Calculated properties

With r²SCAN on HSE06 geometries, we obtain for As_Hf in monoclinic HfO₂ [P2₁/c] (charge -2, spin 1/2, about C1 symmetry, nucleus: O with 3 Hf at 2.05 to 2.15 Å, 2.95 Å from the atom with the most spin) (remark: this charge is never the stable one) an oxygen-17 quadrupole coupling constant (QCC) of 0.89 MHz and a net spin within the atom's Voronoi cell of 0.020 electrons.